Formula; Symmetry; Method; Result
TbHg3; P63/mmc; DFT (r2SCAN); "terbium 5d density of states at the Fermi energy per eV per terbium atom 1.05; mercury 5d density of states at the Fermi energy per eV per mercury atom 0.020"
KNaSnBr6; P-31c; r2SCAN+rVV10; "EFG V_zz (K) -0.18 ×10²¹ V/m²; EFG asymmetry parameter η at the K site 0.00; magnitude of the K quadrupole coupling constant 0.262 MHz; highest ν_NQR(K) 0.131 MHz; EFG V_zz (Na) 0.25 ×10²¹ V/m²; EFG asymmetry parameter η at the Na site 0.00"
TiPtCuAu; I-4m2; DFT (r2SCAN); electronic density of states at the Fermi level N(E_F) 0.40 per eV per atom
CaIrPtGe2; I-4m2; DFT (r2SCAN); "hyperbolic window width 0.00 eV; average interband ε₂ between 800 and 2500 nm 27"
MgGa2TiO6; R3; DFT (r2SCAN); E_f -2.62 eV atom⁻¹
LaScMoO6; P312; DFT (r2SCAN); "n(Mo 4d) per atom summed over filled states 3.3; DOS-weighted average of E − E_VBM over occupied Mo 4d states -3.99 eV; n(O 2p) per atom summed over filled states 4.8; DOS-weighted average of E − E_VBM over occupied O 2p states -1.79 eV"
Mg3Ni4Al; P4/mmm; DFT (r2SCAN); "nickel 3d density of states at the Fermi energy per eV per nickel atom 0.43; aluminum 3p density of states at the Fermi energy per eV per aluminum atom 0.30"
Fe3Cr2V(PO4)6; P1; r2SCAN+U; "electron m* at 10° relative to [011] 4.1 m₀; electron m* at 7° relative to [01−1] 9.7 m₀; m_e* at 10° from the (100) plane normal 14 m₀"
InNb3(PO4)6; R3; DFT (r2SCAN); "electron eff. mass (ab plane) 6.5 m₀; conduction-band effective mass along c 7.2 m₀"
Y3Ni2Pd; P4/mmm; DFT (r2SCAN); "lightness in the CIE L*a*b* color space 73; CIE 1976 a* coordinate 3; b* (CIELAB color) 5; C* (CIELAB color) 6"
ScZrAg6; Pmm2; DFT (r2SCAN); "shear modulus of elasticity 38.0 GPa; Young's modulus 102 GPa; Poisson's ratio 0.34; mass density 8.94 g/cm^3; incompressibility K 109 GPa; universal anisotropy index A^U 0.45"
Tl3CuMn2Cl8; P-3m1; r2SCAN+U+rVV10 shifted to the HSE06 gap; "n(E ⊥ c) at 589 nm 1.92; real part of the refractive index for E ∥ c at 589 nm 2.02"